LDA gives VWCN (No. 25) (using the TaWCN cell parameters) a DOS within ~0.2 eV of EF of 0.168 states/eV per atom and an average electron speed at the Fermi level of 2.843 10⁵ m/s.

LDA (VWN) predicts that MoPtSe4 (No. 187) (P = 1.5 GPa) has a DOS within ~0.2 eV of EF of 0.542 states/eV per atom.

r²SCAN gives tetragonal LaC2 (I4/mmm) a DOS within ~0.2 eV of EF of 0.328 states/eV per atom and an average electron speed at the Fermi level of 7.528 10⁵ m/s.

LDA gives MoP (No. 225) a DOS within ~0.2 eV of EF of 1.204 states/eV per atom and an average electron speed at the Fermi level of 3.838 10⁵ m/s.

GGA-PBE gives TiMo2Si6 (No. 21) (strained +3% in shear between [010] and [001]) a DOS within ~0.2 eV of EF of 0.387 states/eV per atom.

vdW-DF-cx gives TaMnRuAl (No. 216) a DOS within ~0.2 eV of EF of 0.855 states/eV per atom, an average electron speed at the Fermi level of 2.257 10⁵ m/s, a degree of spin polarisation around EF of -75.96 % and a largest on-site spin moment of 0.874 Bohr magnetons.

GGA-PBE gives NiSbSe4 (P2/m) a DOS within ~0.2 eV of EF of 0.480 states/eV per atom.

GGA-PBEsol gives TaVN2 (No. 123) a DOS within ~0.2 eV of EF of 0.723 states/eV per atom and an average electron speed at the Fermi level of 4.952 10⁵ m/s.

PW91 predicts that NaLiBa6N2 (No. 187) ((0001) plane strained biaxially by +3%) has a DOS within ~0.2 eV of EF of 0.753 states/eV per atom.

LDA (VWN) gives SnGeSe4 (No. 164) (remark: doubtful) a DOS within ~0.2 eV of EF of 0.238 states/eV per atom.

Experimentally, CoPt (CuAuI type, P4/mmm) has an ordered moment of 1.6 μB (for Co, ordered). GGA-PBEsol predicts that L11 CoPt (No. 166) has a DOS within ~0.2 eV of EF of 1.036 states/eV per atom, an average electron speed at the Fermi level of 4.009 10⁵ m/s, a degree of spin polarisation around EF of -64.12 % and a largest on-site spin moment of 1.848 Bohr magnetons.

AM05 predicts that BP (No. 42) has a DOS within ~0.2 eV of EF of 0.033 states/eV per atom.

r2SCAN+D4 gives LiHgB2Si2 (No. 164) (P = 3 GPa) a DOS within ~0.2 eV of EF of 0.226 states/eV per atom.

RPBE gives δ2-MoN ((0001) biaxial strain, ε∥ = +2.25%, ε⊥ = 0) a DOS within ~0.2 eV of EF of 0.491 states/eV per atom and an average electron speed at the Fermi level of 6.704 10⁵ m/s.

LDA predicts that Cd3Ga (No. 166) has a DOS within ~0.2 eV of EF of 0.364 states/eV per atom and an average electron speed at the Fermi level of 9.232 10⁵ m/s.

r²SCAN gives BaTaO3 (Pm-3m) a DOS within ~0.2 eV of EF of 0.235 states/eV per atom.

GGA-PBE gives AgCuSn (No. 156) (using the AgCuAl cell parameters) a DOS within ~0.2 eV of EF of 0.238 states/eV per atom.

LDA predicts that Ag2CuSn (No. 11) ((001) biaxial strain, ε∥ = +2.4%, ε⊥ = 0) (remark: doubtful: the k-mesh, or the interpolation on it, may be too coarse) has a DOS within ~0.2 eV of EF of 0.276 states/eV per atom.

GGA-PBEsol predicts that B2 AgCd has a DOS within ~0.2 eV of EF of 0.237 states/eV per atom and an average electron speed at the Fermi level of 14.95 10⁵ m/s.

r²SCAN gives δ′-NbN (No. 194) ((0001) biaxial strain, ε∥ = +1%, ε⊥ = 0) a DOS within ~0.2 eV of EF of 0.183 states/eV per atom, an average electron speed at the Fermi level of 4.555 10⁵ m/s, an E_strain of 5.209 meV atom⁻¹ and a mean in-plane stress σ∥ (positive = tensile) of 7.984 GPa.

GGA-PBEsol gives TiSe2 (No. 137) (using the ZrSe2 cell parameters) (remark: doubtful) a DOS within ~0.2 eV of EF of 0.310 states/eV per atom.

LDA predicts that rocksalt ZrC (uniaxially strained by +4.5% along [001], zero transverse strain) has a DOS within ~0.2 eV of EF of 0.153 states/eV per atom, an average electron speed at the Fermi level of 5.530 10⁵ m/s, an E_strain of 35.74 meV atom⁻¹ and a σ_uniaxial (tensile > 0) of 18.84 GPa.

GGA-PBE gives TiPdGe (No. 189) ((0001) plane strained biaxially by -1.5%) a DOS within ~0.2 eV of EF of 0.548 states/eV per atom, an E_strain of 4.414 meV atom⁻¹ and a mean in-plane stress σ∥ (positive = tensile) of -2.869 GPa.

WC predicts that MnCo4Ni3 (No. 115) has a DOS within ~0.2 eV of EF of 0.984 states/eV per atom, a degree of spin polarisation around EF of -24.34 % and a largest on-site spin moment of 2.923 Bohr magnetons.

GGA-PBE gives Sc2PBr2Cl (No. 47) ((010) biaxial strain, ε∥ = +2%, ε⊥ = 0) a DOS within ~0.2 eV of EF of 0.350 states/eV per atom, an E_strain of 8.670 meV atom⁻¹ and a mean in-plane stress σ∥ (positive = tensile) of 2.733 GPa.

revTPSS predicts that HfZrW2Mo2 (No. 44) has a DOS within ~0.2 eV of EF of 0.481 states/eV per atom.

GGA-PBE gives W2CoNi (No. 47) a DOS within ~0.2 eV of EF of 0.704 states/eV per atom, an average electron speed at the Fermi level of 3.781 10⁵ m/s, a Voigt–Reuss–Hill shear modulus of 120.1 GPa, a Young's modulus (Voigt–Reuss–Hill average) of 313.9 GPa, a direction-averaged Drude plasma frequency of 5.429 eV and a directionally averaged resistivity–mean free path product of 9.310 10⁻¹⁶ Ω m².

GGA-PBE predicts that RbCl3 (No. 139) has a DOS within ~0.2 eV of EF of 1.798 states/eV per atom and an average electron speed at the Fermi level of 1.959 10⁵ m/s.

GGA-PBE gives NbTi3C4 (Pmmm) (+2.4% biaxial strain in the (001) plane) (remark: doubtful: the k-mesh, or the interpolation on it, may be too coarse) a DOS within ~0.2 eV of EF of 0.258 states/eV per atom.

LDA predicts that SnSe2 (No. 194) has a DOS within ~0.2 eV of EF of 0.422 states/eV per atom.

r2SCAN+D3(BJ) gives Re2S2SeTe (No. 156) a DOS within ~0.2 eV of EF of 0.755 states/eV per atom.

LDA predicts that AgAlO2 (No. 123) (using the AgGaO2 cell parameters) (remark: doubtful) has a DOS within ~0.2 eV of EF of 0.198 states/eV per atom.